Computed values

Ti2Nb2CN3 in P4/mmm, (110) facet, 8.6 Å thin film / DFT-HSE06 / electronic density of states near the Fermi level (within about 0.2 eV): 0.318 states/eV per atom
ScPtAgZn in F-43m, (110) surface, 6.8 Å film / r²SCAN+rVV10+SOC / electronic density of states near the Fermi level (within about 0.2 eV): 0.556 states/eV per atom
tetragonal SiS2 in I-42d, Cr substituting for Si, 1 in 8 / DFT-r2SCAN (remark: doubtful) / substitutional energy: 1.98 eV
HgP2 in Pna2_1 / DFT-PBEsol / formation energy per atom: -0.01 eV per atom